r²SCAN predicts that an SnS-type monolayer of GeS (at +4% biaxial strain, in a form with no polar shift, on the polar form's lattice) (remark: not checked against measurements) has an energy relative to the polar phase of 1160.07 meV per 4-atom cell.
r2SCAN+rVV10 predicts that monolayer GeSe in the SnS structure (at +4% strain along the zigzag axis with the other axis held, in a form with the polar displacement turned along the zigzag axis, on the polar form's lattice) (remark: not checked against measurements) has an energy relative to the polar phase of 473.78 meV per 4-atom cell.
DFT-LDA gives a single layer of SnS-type SnS (in a form with the polar displacement along the diagonal, on its own relaxed lattice) (remark: not checked against measurements) an energy relative to the polar phase of 0.31 meV per 4-atom cell.
r²SCAN predicts that an SnS-type monolayer of SnSe (at +4% biaxial strain, in a form with the polar displacement turned along the zigzag axis, on the polar form's lattice) (remark: not checked against measurements) has an energy relative to the polar phase of 227.30 meV per 4-atom cell.